[r2SCAN+rVV10] GaS [P63/mmc]: computed band gap = 0.00 eV; vs expt.: GaS (β): band gap 2.5 eV (indirect)
[rVV10] LiSr2AgO4 [P4/mmm]: hole mass (harmonic mean over directions) = 1.029 m_e, shear modulus (Hill average) = 45.59 GPa, Young's modulus (Hill average) = 117.0 GPa, elastic constant C11 = 223.2 GPa, elastic constant C12 = 46.16 GPa